{"compound": "TiGeSi", "space_group": "F222", "system": "aluminum-for-silicon substitution, 1 in 12", "method": "MACE-MPA-0 (machine-learned potential)", "substitution energy [eV]": 0.2}